Computed values

Compound; System; Functional; Remark; Result
amorphous InGaZnO4 cooled from the melt at 3 K/ps; "Zn atom (bonded to 4 O; 2.89 Å from the defect) at an O vacancy holding one H (charge -1; as H on metal; the missing O was bonded to 3 In; nearest metals In at 1.9 Å, In at 1.9 Å, In at 2.0 Å, Zn at 2.9 Å and Ga at 3.5 Å)"; HSE06 on r²SCAN geometries; "such values missed their lab check; a learned potential made the glass; metals trap two of the electrons, and in HSE06 such forms are almost never as stable as charge +1; includes a lasting rearrangement of the glass"; ⁶⁷Zn quadrupole coupling constant (C_Q) 19.4 MHz
α-cristobalite SiO2(101) slab with a surface concentration of 4.9 F atoms per nm²; ligand transfer F* + Zn(CH3)2 → CH3* + ZnF(CH3), which hands CH3 to a top Si atom (originally bonded to 3 O and 1 F), A = 1.63 nm² per surface cell; r²SCAN+rVV10; not checked against measurements; "adsorption energy of the reactant in the initial state, negative when bound -0.37 eV; energy change of reaction, separated reactants to products after desorption 0.25 eV; reaction energy before product desorption, relative to the separated reactants -0.27 eV; product desorption energy 0.53 eV"